a-InGaZnO4 cooled at a rate of 270 × 10¹² K/s, O atom (bonded to 3 Ga; 2.55 Å from the defect) at interstitial H (charge +1; as a hydroxyl; nearest metals Zn at 2.2 Å, Ga at 2.4 Å, Zn at 2.6 Å, Zn at 2.7 Å and In at 2.7 Å) by DFT (r2SCAN) (remark: such values missed their lab check; a learned potential made the glass) -> nuclear quadrupole coupling constant C_Q of ¹⁷O 4.27 MHz, quadrupole asymmetry parameter η 0.76